When Fe substituting for Ni (11-fold site) in Ni2Ge (P63/mmc) (1 in 24) is calculated with DFT (LDA), the density of electronic states g(E) within roughly 0.4 eV on either side of the Fermi level is 0.564 states/eV per atom, the spin polarisation near the Fermi level is -0.94 %, the M_tot per cell is 0.810 Bohr magnetons and the largest atomic spin magnetic moment is 0.614 Bohr magnetons. We ran MVS on Mg2Rh (C2/m) and found that its density of electronic states g(E) within roughly 0.4 eV on either side of the Fermi level is 0.324 states/eV per atom. When TaRuRh2 (P4/mmm) is calculated with HSEsol, the density of electronic states g(E) within roughly 0.4 eV on either side of the Fermi level is 0.500 states/eV per atom. When a Fe-for-Ag substitution (Fe_Ag) in PtAg3 (Pm-3m) (8.33% Fe doping) is calculated with DFT-r2SCAN, the density of electronic states g(E) within roughly 0.4 eV on either side of the Fermi level is 0.318 states/eV per atom, the spin polarisation near the Fermi level is -23.26 %, the M_tot per cell is 3.836 Bohr magnetons and the largest atomic spin magnetic moment is 3.479 Bohr magnetons. We ran SG4 on a neutral O interstitial defect (O_i) in Cs2PbPdCl6 (Fm-3m) (simulation box of 40 atoms) and found that its density of electronic states g(E) within roughly 0.4 eV on either side of the Fermi level is 0.345 states/eV per atom. When a neutral Zn vacancy defect (Vac_Zn) in Ca6ZnAl (C2/m) (simulation box of 32 atoms) is calculated with DFT-PBEsol, the density of electronic states g(E) within roughly 0.4 eV on either side of the Fermi level is 0.931 states/eV per atom. We ran DFT-r2SCAN on VNi (Pmma) (remark: doubtful: the cells may be in different spin or electronic states, so their differences needn't come from the stated change) and found that its density of electronic states g(E) within roughly 0.4 eV on either side of the Fermi level is 0.903 states/eV per atom. When La2Zn3Ga2 (C2/m) is calculated with BEEF-vdW, the density of electronic states g(E) within roughly 0.4 eV on either side of the Fermi level is 0.626 states/eV per atom.